Computed values

When orthorhombic Cu₂GeS₂Te (Imm2, #44) (uniaxially strained by -2% along [010]) is calculated with r2SCAN, the lowest optical phonon at the zone centre (negative if imaginary) is 67.27 cm⁻¹. We ran r2SCAN on monoclinic GaAlIn₂N₃P (Cm, #8) and found that its lowest optical phonon at the zone centre (negative if imaginary) is 66.97 cm⁻¹. When trigonal Pt₂TiSe₆ (P3̄m1, #164) (8 GPa) is calculated with rVV10, the lowest optical phonon at the zone centre (negative if imaginary) is 43.18 cm⁻¹. We ran r2SCAN on monoclinic InNaK₂I₄ (P2/m, #10) ([010] axis strained by +1.5%, remaining dimensions unchanged) and found that its lowest optical phonon at the zone centre (negative if imaginary) is 27.58 cm⁻¹, its mean electronic relative permittivity is 3.438 and its long-wavelength refractive index (mean over directions) is 1.854. When trigonal PtZrSe₃Te (P3m1, #156) is calculated with rVV10, the lowest optical phonon at the zone centre (negative if imaginary) is 26.66 cm⁻¹. When δ-Pd2Al3 (P-3m1) (+2% biaxial strain in the (11-20) plane, other dimensions held) is calculated with PBEsol, the lowest optical phonon at the zone centre (negative if imaginary) is 132.1 cm⁻¹. We ran PET-OMat-S+D3(BJ) (machine-learned potential) on rhombohedral Al₆InN₇ (R3m, #160) and found that its lowest optical phonon at the zone centre (negative if imaginary) is 74.42 cm⁻¹. We ran HSE06 on tetragonal SnMoHf (I4/mmm, #139) (at the lattice parameters of HfNbSn) and found that its lowest optical phonon at the zone centre (negative if imaginary) is 57.33 cm⁻¹. We ran r2SCAN on tetragonal InCd₂AgS₄ (I4̄2m, #121) (-4.5% (001) biaxial strain, out-of-plane dimension fixed) and found that its lowest optical phonon at the zone centre (negative if imaginary) is 10.05 cm⁻¹, its mean electronic relative permittivity is 6.014 and its long-wavelength refractive index (mean over directions) is 2.452. We ran r2SCAN on tetragonal CdAu₂SiTe₄ (I4̄2m, #121) and found that its lowest optical phonon at the zone centre (negative if imaginary) is 10.62 cm⁻¹. When orthorhombic RbC (Immm, #71) is calculated with r2SCAN, the lowest optical phonon at the zone centre (negative if imaginary) is 69.30 cm⁻¹. We ran PBEsol on Mg3ZnO4 (Imm2) and found that its lowest optical phonon at the zone centre (negative if imaginary) is 169.2 cm⁻¹. When monoclinic GaIn₃P₃As (Cm, #8) (+2.4% (001) biaxial strain, out-of-plane dimension fixed) is calculated with HSE06, the lowest optical phonon at the zone centre (negative if imaginary) is 58.00 cm⁻¹. We ran HSE06 on 1T-PdSe2 (P-3m1) (at 15 GPa) and found that its lowest optical phonon at the zone centre (negative if imaginary) is 113.5 cm⁻¹. We ran r2SCAN on MoCo2Au2 (P-3m1) and found that its lowest optical phonon at the zone centre (negative if imaginary) is 27.49 cm⁻¹. When Ti2AlCu (P4/mmm) is calculated with N12, the lowest optical phonon at the zone centre (negative if imaginary) is 173.8 cm⁻¹. When rhombohedral ScZnS₂ (R3̄m, #166) is calculated with r2SCAN, the lowest optical phonon at the zone centre (negative if imaginary) is 82.59 cm⁻¹, the resistivity from phonons at 300 K (in the basal plane) is 73.98 μΩ cm, the resistivity from phonons at 300 K (along c) is 61.72 μΩ cm, the electron-phonon coupling constant λ is 0.542 and the electrons' mean free path at 300 K is 3.096 nm. When triclinic MoN₂F₄ (P1̄, #2) is calculated with r2SCAN+rVV10, the lowest optical phonon at the zone centre (negative if imaginary) is 24.68 cm⁻¹. When rhombohedral Hf₃TeSe₈ (R3̄m, #166) is calculated with rVV10, the lowest optical phonon at the zone centre (negative if imaginary) is 22.61 cm⁻¹. We ran GFN1-xTB (tight binding) on tetragonal ZnCu₂Br₄ (P4̄2m, #111) (4.5 GPa) (remark: doubtful: it relaxed to a cell whose proportions differ from the given one's by over 8%) and found that its lowest optical phonon at the zone centre (negative if imaginary) is 46.92 cm⁻¹. We ran r2SCAN on triclinic SnAgF₆ (P1̄, #2) and found that its lowest optical phonon at the zone centre (negative if imaginary) is 84.40 cm⁻¹. We ran r2SCAN on tetragonal Sn₂Co₂Sr (I4/mmm, #139) and found that its lowest optical phonon at the zone centre (negative if imaginary) is 89.82 cm⁻¹. When monoclinic Y₂CaS₃O (Cm, #8) is calculated with r2SCAN, the lowest optical phonon at the zone centre (negative if imaginary) is 95.23 cm⁻¹, the mean electronic relative permittivity is 4.721 and the long-wavelength refractive index (mean over directions) is 2.173. When Pd2AgZn (P4/mmm) is calculated with HSE06, the lowest optical phonon at the zone centre (negative if imaginary) is 108.2 cm⁻¹. We ran PET-OMat-S (machine-learned potential) on tetragonal BiScS (P4/nmm, #129) and found that its lowest optical phonon at the zone centre (negative if imaginary) is -86.09 cm⁻¹. When monoclinic SrLi₂I₄ (C2/m, #12) is calculated with PBEsol, the lowest optical phonon at the zone centre (negative if imaginary) is 25.12 cm⁻¹, the mean electronic relative permittivity is 3.447 and the long-wavelength refractive index (mean over directions) is 1.857. When monoclinic Sb₃AlSe₂S₂Te₂ (Cm, #8) is calculated with r2SCAN+D3(BJ), the lowest optical phonon at the zone centre (negative if imaginary) is 38.32 cm⁻¹. When monoclinic Al₂Ga₂As₃Sb (C2, #5) is calculated with PBEsol, the lowest optical phonon at the zone centre (negative if imaginary) is 71.68 cm⁻¹. When cubic LuNaCs₂F₆ (Fm3̄m, #225) is calculated with r2SCAN, the lowest optical phonon at the zone centre (negative if imaginary) is 73.16 cm⁻¹, the mean electronic relative permittivity is 2.247, the long-wavelength refractive index (mean over directions) is 1.499 and the birefringence (extraordinary less ordinary index) is 0.000. We ran PBEsol on cubic CuLaMg₂ (F4̄3m, #216) and found that its lowest optical phonon at the zone centre (negative if imaginary) is 87.92 cm⁻¹. When rhombohedral Ni₂SrSi (R3̄m, #166) is calculated with PET-OMat-S (machine-learned potential), the lowest optical phonon at the zone centre (negative if imaginary) is 76.19 cm⁻¹. We ran PBEsol on CdY3N (Pmmm) and found that its lowest optical phonon at the zone centre (negative if imaginary) is 63.37 cm⁻¹.